DFT results

HSE06 gives the (La_{Hf}–Va_{O}) defect complex in m-hafnium oxide (charge state 0, total spin 1/2, O site with CN = 3 (avg. O–Hf 2.08 Å), point group ≈ C1) a total hafnium spin population of 0.49 electrons, a total lanthanum spin population of 0.20 electrons and a total oxygen spin population of 0.31 electrons. HSE06 predicts that a Va_{Hf} center in ordered Hf0.5Zr0.5O2 [#7] (polar o-phase, (001) planes stacked Hf/Zr/Hf/Zr, q = -3, spin state S = 1/2, local symmetry ~C1) (remark: this charge is never the stable one) has a total hafnium spin population of -0.01 electrons, a total oxygen spin population of 1.02 electrons and a total zirconium spin population of -0.01 electrons.